Relaxed structures from a DFT study of Os on Ga's site in GaN (P63mc)

They can include metastable forms and reference structures, such as a clean host or a free molecule. Learned potentials proposed many of the starting structures, and made any amorphous part.

A periodic cell (Ga149N150Os, charge +1), relaxed in HSEsol:
300
Lattice="15.8109 0 0 -7.9054 13.6926 0 0 0 15.4283" pbc="T T T"
Ga 3.209 1.84 0.021
Ga 6.332 1.827 0.001
Ga 9.476 1.827 0.001
Ga 12.599 1.84 0.021
Ga -1.619 4.6 0.021
Ga 1.616 4.6 0.021
Ga 4.751 4.57 0.001
Ga 7.904 4.566 -0.001
Ga 11.057 4.57 0.001
Ga -3.169 7.31 0.001
Ga -0.001 7.311 0.003
Ga 3.166 7.31 0.001
Ga 6.324 7.302 -0.001
Ga 9.484 7.302 -0.001
Ga -4.741 10.033 0.001
Ga -1.581 10.042 0
Ga 1.578 10.042 0
Ga 4.738 10.033 0.001
Ga 7.904 10.031 0.001
Ga -6.313 12.731 0.021
Ga 6.311 12.731 0.021
Ga -3.156 12.776 0.003
Ga -0.001 12.778 0
Ga 3.154 12.776 0.003
N -0.001 1.826 1.883
N 3.165 1.828 1.945
N 6.323 1.826 1.938
N 9.485 1.826 1.938
N 12.643 1.828 1.945
N -1.586 4.567 1.945
N 1.584 4.567 1.945
N 4.742 4.564 1.939
N 7.904 4.564 1.937
N 11.066 4.564 1.939
N -3.164 7.303 1.938
N -0.001 7.303 1.94
N 3.161 7.303 1.938
N 6.323 7.303 1.937
N 9.485 7.303 1.937
N -4.745 10.041 1.938
N -1.583 10.041 1.938
N 1.58 10.041 1.938
N 4.742 10.041 1.938
N 7.904 10.042 1.939
N -6.325 12.775 1.945
N -3.164 12.78 1.94
N -0.001 12.78 1.938
N 3.161 12.78 1.94
N 6.322 12.775 1.945
Ga 1.59 0.907 2.569
Ga 4.75 0.91 2.58
Ga 7.904 0.912 2.573
Ga 11.058 0.91 2.58
Ga 14.219 0.907 2.569
Ga -0.001 3.663 2.569
Ga 3.167 3.655 2.583
Ga 6.325 3.652 2.573
Ga 9.483 3.652 2.573
Ga 12.641 3.655 2.583
Ga -1.583 6.399 2.58
Ga 1.581 6.399 2.58
Ga 4.743 6.391 2.573
Ga 7.904 6.39 2.572
Ga 11.065 6.391 2.573
Ga -3.163 9.129 2.573
Ga -0.001 9.131 2.573
Ga 3.16 9.129 2.573
Ga 6.322 9.127 2.573
Ga 9.486 9.127 2.573
Ga -4.738 11.862 2.58
Ga -1.58 11.866 2.573
Ga 1.578 11.866 2.573
Ga 4.735 11.862 2.58
Ga 7.904 11.86 2.583
N 1.575 0.916 4.503
N 4.741 0.913 4.514
N 7.904 0.913 4.51
N 11.067 0.913 4.514
N 14.233 0.916 4.503
N -0.001 3.646 4.503
N 3.161 3.651 4.516
N 6.323 3.651 4.51
N 9.485 3.651 4.51
N 12.647 3.651 4.516
N -1.582 6.39 4.514
N 1.579 6.39 4.514
N 4.742 6.39 4.51
N 7.904 6.39 4.509
N 11.066 6.39 4.51
N -3.164 9.129 4.51
N -0.001 9.129 4.51
N 3.161 9.129 4.51
N 6.323 9.129 4.51
N 9.485 9.129 4.51
N -4.745 11.868 4.514
N -1.582 11.867 4.51
N 1.58 11.867 4.51
N 4.742 11.868 4.514
N 7.904 11.867 4.516
Ga -0.001 1.826 5.15
Ga 3.161 1.825 5.145
Ga 6.324 1.827 5.144
Ga 9.484 1.827 5.144
Ga 12.647 1.825 5.145
Ga -1.582 4.565 5.145
Ga 1.579 4.565 5.145
Ga 4.745 4.566 5.145
Ga 7.904 4.565 5.143
Ga 11.063 4.566 5.145
Ga -3.165 7.304 5.144
Ga -0.001 7.305 5.146
Ga 3.162 7.304 5.144
Ga 6.324 7.303 5.143
Ga 9.485 7.303 5.143
Ga -4.745 10.04 5.144
Ga -1.582 10.041 5.143
Ga 1.58 10.041 5.143
Ga 4.742 10.04 5.144
Ga 7.904 10.038 5.145
Ga -6.325 12.78 5.145
Ga -3.161 12.779 5.146
Ga -0.001 12.78 5.143
Ga 3.159 12.779 5.146
Ga 6.323 12.78 5.145
N -0.001 1.826 7.087
N 3.159 1.824 7.084
N 6.323 1.826 7.082
N 9.485 1.826 7.082
N 12.65 1.824 7.084
N -1.58 4.563 7.084
N 1.577 4.563 7.084
N 4.742 4.565 7.082
N 7.904 4.565 7.081
N 11.066 4.565 7.082
N -3.164 7.303 7.082
N -0.001 7.304 7.083
N 3.161 7.303 7.082
N 6.323 7.303 7.081
N 9.485 7.303 7.081
N -4.745 10.041 7.082
N -1.582 10.041 7.081
N 1.58 10.041 7.081
N 4.742 10.041 7.082
N 7.904 10.041 7.082
N -6.326 12.783 7.084
N -3.163 12.78 7.083
N -0.001 12.78 7.081
N 3.16 12.78 7.083
N 6.323 12.783 7.084
Ga 1.58 0.913 7.719
Ga 4.744 0.912 7.712
Ga 7.904 0.912 7.713
Ga 11.064 0.912 7.712
Ga 14.228 0.913 7.719
Ga -0.001 3.651 7.719
Ga 3.163 3.653 7.711
Ga 6.324 3.652 7.713
Ga 9.484 3.652 7.713
Ga 12.646 3.653 7.711
Ga -1.583 6.392 7.712
Ga 1.58 6.392 7.712
Ga 4.743 6.391 7.713
Ga 7.904 6.39 7.713
Ga 11.065 6.391 7.713
Ga -3.163 9.129 7.713
Ga -0.001 9.13 7.713
Ga 3.16 9.129 7.713
Ga 6.323 9.127 7.713
Ga 9.485 9.127 7.713
Ga -4.743 11.866 7.712
Ga -1.581 11.866 7.713
Ga 1.579 11.866 7.713
Ga 4.74 11.866 7.712
Ga 7.904 11.865 7.711
N 1.578 0.914 9.667
N 4.744 0.912 9.652
N 7.904 0.912 9.652
N 11.065 0.912 9.652
N 14.23 0.914 9.667
N -0.001 3.65 9.667
N 3.163 3.653 9.651
N 6.323 3.652 9.653
N 9.485 3.652 9.653
N 12.645 3.653 9.651
N -1.583 6.392 9.652
N 1.58 6.392 9.652
N 4.742 6.39 9.653
N 7.904 6.39 9.652
N 11.066 6.39 9.653
N -3.163 9.129 9.652
N -0.001 9.129 9.653
N 3.16 9.129 9.652
N 6.323 9.128 9.653
N 9.485 9.128 9.653
N -4.743 11.866 9.652
N -1.582 11.867 9.653
N 1.579 11.867 9.653
N 4.74 11.866 9.652
N 7.904 11.865 9.651
Ga -0.001 1.826 10.291
Ga 3.169 1.829 10.276
Ga 6.325 1.827 10.281
Ga 9.483 1.827 10.281
Ga 12.639 1.829 10.276
Ga -1.589 4.57 10.276
Ga 1.587 4.57 10.276
Ga 4.745 4.566 10.283
Ga 7.904 4.565 10.283
Ga 11.063 4.566 10.283
Ga -3.165 7.305 10.281
Ga -0.001 7.305 10.281
Ga 3.163 7.305 10.281
Ga 6.324 7.302 10.283
Ga 9.484 7.302 10.283
Ga -4.744 10.039 10.281
Ga -1.582 10.042 10.283
Ga 1.579 10.042 10.283
Ga 4.741 10.039 10.281
Ga 7.904 10.038 10.283
Ga -6.324 12.771 10.276
Ga -3.161 12.779 10.281
Ga -0.001 12.78 10.283
Ga 3.159 12.779 10.281
Ga 6.322 12.771 10.276
N 3.171 1.83 12.221
N 6.325 1.827 12.222
N 9.483 1.827 12.222
N 12.637 1.83 12.221
N -1.591 4.571 12.221
N 1.588 4.571 12.221
N 4.743 4.565 12.225
N 7.904 4.565 12.223
N 11.065 4.565 12.225
N -3.166 7.304 12.222
N -0.001 7.303 12.223
N 3.163 7.304 12.222
N 6.324 7.303 12.223
N 9.485 7.303 12.223
N -4.745 10.039 12.222
N -1.582 10.041 12.223
N 1.58 10.041 12.223
N 4.742 10.039 12.222
N 7.904 10.04 12.225
N -6.324 12.769 12.221
N -3.163 12.78 12.223
N -0.001 12.78 12.223
N 3.16 12.78 12.223
N 6.322 12.769 12.221
N -0.001 1.826 12.273
Ga 1.61 0.896 12.814
Ga 14.198 0.896 12.814
Ga -0.001 3.686 12.814
Ga 4.752 0.911 12.85
Ga 7.904 0.912 12.853
Ga 11.056 0.911 12.85
Ga 3.167 3.655 12.854
Ga 6.325 3.652 12.854
Ga 9.483 3.652 12.854
Ga 12.641 3.655 12.854
Ga -1.586 6.4 12.85
Ga 1.583 6.4 12.85
Ga 4.744 6.392 12.854
Ga 7.904 6.39 12.854
Ga 11.064 6.392 12.854
Ga -3.163 9.129 12.853
Ga -0.001 9.131 12.854
Ga 3.16 9.129 12.853
Ga 6.322 9.126 12.854
Ga 9.486 9.126 12.854
Ga -4.738 11.859 12.85
Ga -1.58 11.866 12.854
Ga 1.578 11.866 12.854
Ga 4.735 11.859 12.85
Ga 7.904 11.86 12.854
N 1.614 0.893 14.787
N 4.748 0.909 14.792
N 7.904 0.911 14.793
N 11.06 0.909 14.792
N 14.194 0.893 14.787
N -0.001 3.692 14.787
N 3.16 3.651 14.798
N 6.323 3.65 14.794
N 9.485 3.65 14.794
N 12.649 3.651 14.798
N -1.582 6.397 14.792
N 1.58 6.397 14.792
N 4.741 6.391 14.794
N 7.904 6.39 14.794
N 11.067 6.391 14.794
N -3.161 9.13 14.793
N -0.001 9.13 14.794
N 3.159 9.13 14.793
N 6.322 9.129 14.794
N 9.486 9.129 14.794
N -4.738 11.863 14.792
N -1.581 11.867 14.794
N 1.579 11.867 14.794
N 4.735 11.863 14.792
N 7.904 11.869 14.798
Os -0.001 1.826 15.296

A periodic cell (Ga149N150Os, net moment 1 μB), relaxed in HSEsol:
300
Lattice="15.8109 0 0 -7.9054 13.6926 0 0 0 15.4283" pbc="T T T"
Ga 3.15 1.815 0.006
Ga 6.322 1.822 0
Ga 9.488 1.822 0
Ga 12.659 1.815 0.006
Ga -1.629 4.623 0.022
Ga 1.628 4.623 0.022
Ga 4.747 4.559 0
Ga 7.905 4.559 0
Ga 11.063 4.559 0
Ga -3.177 7.322 0.003
Ga -0.001 7.313 -0.001
Ga 3.176 7.322 0.003
Ga 6.325 7.294 0
Ga 9.485 7.294 0
Ga -4.746 10.037 0.002
Ga -1.583 10.046 -0.001
Ga 1.582 10.046 -0.001
Ga 4.744 10.037 0.002
Ga 7.905 10.021 0.002
Ga -6.331 12.741 0.012
Ga 6.329 12.741 0.012
Ga -3.167 12.777 -0.001
Ga -0.001 12.78 -0.001
Ga 3.165 12.777 -0.001
N -0.001 1.832 1.899
N 3.162 1.825 1.94
N 6.323 1.824 1.939
N 9.487 1.824 1.939
N 12.648 1.825 1.94
N -1.588 4.577 1.949
N 1.586 4.577 1.949
N 4.742 4.562 1.939
N 7.905 4.561 1.939
N 11.068 4.562 1.939
N -3.166 7.306 1.942
N -0.001 7.307 1.94
N 3.165 7.306 1.943
N 6.324 7.298 1.94
N 9.486 7.298 1.94
N -4.745 10.038 1.941
N -1.583 10.043 1.939
N 1.582 10.043 1.939
N 4.744 10.038 1.941
N 7.905 10.033 1.941
N -6.327 12.766 1.946
N -3.165 12.778 1.939
N -0.001 12.78 1.939
N 3.163 12.778 1.939
N 6.325 12.766 1.946
Ga 1.572 0.911 2.547
Ga 14.238 0.911 2.547
Ga 4.741 0.911 2.571
Ga 7.905 0.912 2.571
Ga 11.069 0.911 2.571
Ga 3.161 3.649 2.575
Ga 6.323 3.649 2.571
Ga 9.486 3.649 2.571
Ga 12.648 3.649 2.575
Ga -0.001 3.651 2.557
Ga -1.582 6.401 2.58
Ga 1.581 6.401 2.58
Ga 4.743 6.387 2.572
Ga 7.905 6.386 2.572
Ga 11.067 6.387 2.572
Ga -3.164 9.131 2.574
Ga -0.001 9.133 2.57
Ga 3.162 9.131 2.574
Ga 6.323 9.123 2.573
Ga 9.486 9.123 2.573
Ga -4.744 11.864 2.575
Ga -1.582 11.868 2.571
Ga 1.581 11.868 2.571
Ga 4.742 11.864 2.575
Ga 7.905 11.858 2.579
N 1.576 0.913 4.497
N 4.741 0.913 4.511
N 7.905 0.913 4.511
N 11.068 0.913 4.511
N 14.234 0.913 4.497
N -0.001 3.652 4.504
N 3.161 3.651 4.513
N 6.323 3.65 4.51
N 9.486 3.65 4.51
N 12.649 3.651 4.513
N -1.582 6.394 4.516
N 1.58 6.394 4.516
N 4.742 6.388 4.511
N 7.905 6.388 4.511
N 11.067 6.388 4.511
N -3.163 9.13 4.513
N -0.001 9.131 4.51
N 3.162 9.13 4.513
N 6.323 9.126 4.512
N 9.486 9.126 4.512
N -4.744 11.867 4.514
N -1.582 11.868 4.51
N 1.58 11.868 4.51
N 4.742 11.867 4.514
N 7.905 11.863 4.516
Ga -0.001 1.826 5.137
Ga 3.156 1.823 5.138
Ga 6.323 1.825 5.142
Ga 9.487 1.825 5.142
Ga 12.653 1.823 5.138
Ga -1.58 4.565 5.141
Ga 1.579 4.565 5.141
Ga 4.743 4.563 5.142
Ga 7.905 4.562 5.142
Ga 11.067 4.563 5.142
Ga -3.165 7.304 5.144
Ga -0.001 7.308 5.145
Ga 3.164 7.304 5.144
Ga 6.324 7.3 5.143
Ga 9.486 7.3 5.143
Ga -4.745 10.041 5.143
Ga -1.582 10.043 5.143
Ga 1.581 10.043 5.143
Ga 4.744 10.041 5.143
Ga 7.905 10.038 5.144
Ga -6.326 12.783 5.139
Ga -3.163 12.78 5.143
Ga -0.001 12.78 5.142
Ga 3.162 12.78 5.143
Ga 6.325 12.783 5.139
N -0.001 1.827 7.081
N 3.158 1.824 7.08
N 6.323 1.825 7.082
N 9.487 1.825 7.082
N 12.651 1.824 7.08
N -1.581 4.565 7.083
N 1.579 4.565 7.083
N 4.743 4.563 7.081
N 7.905 4.563 7.082
N 11.067 4.563 7.081
N -3.165 7.304 7.082
N -0.001 7.306 7.082
N 3.163 7.304 7.082
N 6.324 7.301 7.082
N 9.486 7.301 7.082
N -4.745 10.041 7.082
N -1.582 10.043 7.082
N 1.581 10.043 7.082
N 4.744 10.041 7.082
N 7.905 10.039 7.082
N -6.326 12.783 7.081
N -3.163 12.78 7.082
N -0.001 12.78 7.082
N 3.161 12.78 7.082
N 6.324 12.783 7.081
Ga 1.577 0.914 7.717
Ga 4.741 0.913 7.712
Ga 7.905 0.913 7.713
Ga 11.069 0.913 7.712
Ga 14.232 0.914 7.717
Ga 3.162 3.65 7.709
Ga 12.647 3.65 7.709
Ga -0.001 3.65 7.716
Ga 6.324 3.65 7.713
Ga 9.486 3.65 7.713
Ga -1.582 6.393 7.709
Ga 1.581 6.393 7.709
Ga 4.743 6.389 7.713
Ga 7.905 6.388 7.714
Ga 11.067 6.389 7.713
Ga -3.163 9.13 7.713
Ga -0.001 9.131 7.715
Ga 3.162 9.13 7.713
Ga 6.324 9.127 7.713
Ga 9.486 9.127 7.713
Ga -4.744 11.867 7.711
Ga -1.582 11.868 7.714
Ga 1.581 11.868 7.714
Ga 4.743 11.867 7.711
Ga 7.905 11.865 7.708
N 3.164 3.649 9.648
N 12.646 3.649 9.648
N -1.582 6.397 9.647
N 1.581 6.397 9.647
N -4.744 11.867 9.649
N 4.742 11.867 9.649
N 7.905 11.862 9.646
N 1.575 0.915 9.663
N 4.741 0.913 9.653
N 7.905 0.913 9.653
N 11.069 0.913 9.653
N 14.235 0.915 9.663
N -0.001 3.652 9.663
N 6.324 3.65 9.653
N 9.486 3.65 9.653
N 4.743 6.388 9.652
N 7.905 6.388 9.653
N 11.067 6.388 9.652
N -3.163 9.131 9.652
N -0.001 9.131 9.654
N 3.162 9.131 9.652
N 6.323 9.126 9.652
N 9.486 9.126 9.652
N -1.582 11.868 9.653
N 1.581 11.868 9.653
Ga -0.001 1.829 10.304
Ga 3.162 1.826 10.286
Ga 6.323 1.824 10.284
Ga 9.486 1.824 10.284
Ga 12.648 1.826 10.286
Ga -1.591 4.573 10.271
Ga 1.59 4.573 10.271
Ga 4.743 4.563 10.285
Ga 7.905 4.562 10.285
Ga 11.066 4.563 10.285
Ga -3.165 7.306 10.282
Ga -0.001 7.306 10.283
Ga 3.164 7.306 10.282
Ga 6.324 7.3 10.285
Ga 9.486 7.3 10.285
Ga -4.745 10.041 10.283
Ga -1.583 10.043 10.285
Ga 1.581 10.043 10.285
Ga 4.744 10.041 10.283
Ga 7.905 10.037 10.283
Ga -6.327 12.774 10.28
Ga -3.164 12.779 10.285
Ga -0.001 12.78 10.285
Ga 3.163 12.779 10.285
Ga 6.326 12.774 10.28
N 3.159 1.824 12.226
N 6.323 1.824 12.224
N 9.487 1.824 12.224
N 12.65 1.824 12.226
N -1.6 4.583 12.206
N 1.598 4.583 12.206
N 4.742 4.562 12.224
N 7.905 4.561 12.224
N 11.067 4.562 12.224
N -3.169 7.309 12.22
N -0.001 7.306 12.224
N 3.168 7.309 12.22
N 6.324 7.298 12.224
N 9.485 7.298 12.224
N -4.747 10.039 12.221
N -1.583 10.043 12.224
N 1.582 10.043 12.224
N 4.745 10.039 12.221
N 7.905 10.032 12.222
N -6.328 12.766 12.215
N -3.166 12.779 12.224
N -0.001 12.78 12.224
N 3.164 12.779 12.224
N 6.327 12.766 12.215
N -0.001 1.84 12.279
Ga -0.001 3.715 12.805
Ga 1.592 0.889 12.859
Ga 4.743 0.912 12.858
Ga 7.905 0.912 12.856
Ga 11.067 0.912 12.858
Ga 14.217 0.889 12.859
Ga 6.324 3.649 12.856
Ga 9.486 3.649 12.856
Ga 3.16 3.65 12.857
Ga 12.649 3.65 12.857
Ga -1.589 6.405 12.856
Ga 1.587 6.405 12.856
Ga 4.743 6.388 12.856
Ga 7.905 6.386 12.856
Ga 11.067 6.388 12.856
Ga -3.166 9.132 12.855
Ga -0.001 9.133 12.857
Ga 3.164 9.132 12.855
Ga 6.323 9.123 12.856
Ga 9.486 9.123 12.856
Ga -4.745 11.861 12.857
Ga -1.583 11.869 12.857
Ga 1.581 11.869 12.857
Ga 4.744 11.861 12.857
Ga 7.905 11.855 12.858
N -0.001 3.886 14.741
N 1.595 0.844 14.796
N 14.215 0.844 14.796
N 4.74 0.912 14.796
N 7.905 0.913 14.796
N 11.069 0.912 14.796
N 3.16 3.648 14.796
N 6.325 3.647 14.795
N 9.485 3.647 14.795
N 12.65 3.648 14.796
N -1.6 6.43 14.794
N 1.599 6.43 14.794
N 4.743 6.385 14.796
N 7.905 6.383 14.795
N 11.067 6.385 14.796
N -3.166 9.137 14.794
N -0.001 9.138 14.796
N 3.164 9.137 14.794
N 6.321 9.117 14.796
N 9.488 9.117 14.796
N 7.905 11.838 14.795
N -4.739 11.853 14.794
N -1.582 11.87 14.796
N 1.581 11.87 14.796
N 4.737 11.853 14.794
Os -0.001 2.019 15.277
